DFT results

Calculations on the solution-phase oxidation by HO<sub>2</sub>⁻ of the Ge–Si linkage in Ge(SiH<sub>3</sub>)(OH)<sub>2</sub>–SiH<sub>3</sub> (a cluster mimicking SiGe, with water as solvent) (1 M etchant, +3 explicit H2O, multi-step oxidation) with B3LYP-D4/C-PCM (remark: this method missed its lab check; another path, with a much lower barrier, may be taken instead; ωB97M-V's barriers for Ge and SiGe are far above those from measured etch rates) yield a Gibbs energy rise at 25 °C (between the two points that set ωB97M-V's barrier) of 33.3 kJ/mol.
With B3LYP-D4/C-PCM, we obtain for the aqueous cleavage of the Sn-O bond of Sn(CH3)(OH)2-OSn(OH)2CH3 (a cluster model of a tin-oxo resist) by HO2⁻ (keeping its O-O bond) (3 additional explicit water molecules, 1 M etchant, pathway in which the metal first binds the incoming group) (remark: this method missed its lab check; rough, as its top isn't a saddle; the metal has fewer neighbors than in many solids, so may react far more easily than its film; the metal may hold too few waters; ωB97M-V's barriers on metals are below measured ones; forms with a further bridge, which can be much lower, were left out) a Gibbs energy rise at 25 °C (between the two points that set ωB97M-V's barrier) of 31.5 kJ/mol.
Calculations on the aqueous oxidation of the Si-H bond of Si(OSiH3)3-H (a cluster model of silicon's native oxide) by H2O2 (1 M etchant, +3 explicit H2O, multi-step oxidation) with B3LYP-D4/C-PCM (remark: this method missed its lab check) yield a Gibbs energy rise at 25 °C (between the two points that set ωB97M-V's barrier) of 109.9 kJ/mol.
With B3LYP-D4/C-PCM, we obtain for the aqueous cleavage of the B-O bond of B(OH)2-OPO(OH)2 (a cluster model of borophosphosilicate glass) by water (pure water, 3 explicit water molecules added, via the associative pathway) (remark: this method missed its lab check) a Gibbs energy rise at 25 °C (between the two points that set ωB97M-V's barrier) of 25.7 kJ/mol.
Calculations on the wet-chemical oxidation of silicon by an aqueous HF/H<sub>2</sub>O<sub>2</sub> mixture as modeled at the Si-Si bond of the Si(OH)<sub>3</sub>-SiH<sub>3</sub> cluster (extra explicit H2O: 3, etchant: 1 M and preassociated, oxidation: multistep) with B3LYP-D4/C-PCM (remark: this method missed its lab check) yield a Gibbs energy rise at 25 °C (between the two points that set ωB97M-V's barrier) of 76.7 kJ/mol.
Calculations on the aqueous cleavage of the Si-O bond of Si(OSiH3)F2-OSiH3 (a cluster model of SiO2) by H3PO4 (3 further explicit waters, etchant at 1 mol/L, associative path) with B3LYP-D4/C-PCM (remark: this method missed its lab check) yield a Gibbs energy rise at 25 °C (between the two points that set ωB97M-V's barrier) of 57.9 kJ/mol.
Calculations on the aqueous Ge(SiH<sub>3</sub>)<sub>3</sub>-SiH<sub>3</sub> + OH⁻ reaction (Ge–Si cleavage, SiGe cluster model) (direct reaction in 1 M etchant without forming an adduct, 3 extra explicit solvent waters) with B3LYP-D4/C-PCM (remark: this method missed its lab check; ωB97M-V's barriers for Ge and SiGe are far above those from measured etch rates) yield a Gibbs energy rise at 25 °C (between the two points that set ωB97M-V's barrier) of 132.1 kJ/mol.
With B3LYP-D4/C-PCM, we obtain for the Ge(GeH<sub>3</sub>)<sub>2</sub>(OH)-H + HO<sub>2</sub>⁻ reaction (aqueous Ge–H oxidation, Ge cluster model) (3 extra explicit waters, c(etchant) = 1 mol/L, oxidation in one step) (remark: this method missed its lab check; B3LYP-D4 and ωB97M-V disagree, so the saddle may be misplaced; ωB97M-V's barriers for Ge and SiGe are far above those from measured etch rates) a Gibbs energy rise at 25 °C (between the two points that set ωB97M-V's barrier) of 90.7 kJ/mol.
Calculations on Si–N bond scission by NH<sub>4</sub>⁺/HF<sub>2</sub>⁻ in water for the Si(OH)<sub>3</sub>-NH<sub>2</sub> cluster model of silicon nitride (microsolvated by 3 additional H2O, c(preassociated etchant) = 1 mol/L, associative path) with B3LYP-D4/C-PCM (remark: this method missed its lab check; ωB97M-V's Si-N barriers are far below those from measured etch rates) yield a Gibbs energy rise at 25 °C (between the two points that set ωB97M-V's barrier) of 16.0 kJ/mol.
With B3LYP-D4/C-PCM, we obtain for the reaction of liquid water with Si(GeH<sub>3</sub>)<sub>3</sub>-H (a cluster model of SiGe) that breaks the Si-H bond (pure water, 3 explicit water molecules added, via the associative pathway) (remark: this method missed its lab check) a Gibbs energy rise at 25 °C (between the two points that set ωB97M-V's barrier) of 152.5 kJ/mol.
Calculations on the H<sub>3</sub>PO<sub>4</sub>-assisted B-N hydrolysis step in aqueous etching of SiBN (modeled by the B(OH)<sub>2</sub>-NHSiH<sub>3</sub> cluster) (3 added explicit waters, c(etchant) = 1 mol/L, along the associative path) with B3LYP-D4/C-PCM (remark: this method missed its lab check) yield a Gibbs energy rise at 25 °C (between the two points that set ωB97M-V's barrier) of 50.3 kJ/mol.
With B3LYP-D4/C-PCM, we obtain for the aqueous cleavage of the Hf-O bond of Hf(OH)3-OAl(OH)2(H2O) (a cluster model of doped or mixed HfO2) by F⁻ (3 additional explicit water molecules, 1 M etchant, pathway in which the metal first binds the incoming group) (remark: this method missed its lab check; the metal has fewer neighbors than in many solids, so may react far more easily than its film; the metal may hold too few waters; ωB97M-V's barriers on metals are below measured ones; forms with a further bridge, which can be much lower, were left out) a Gibbs energy rise at 25 °C (between the two points that set ωB97M-V's barrier) of 44.9 kJ/mol.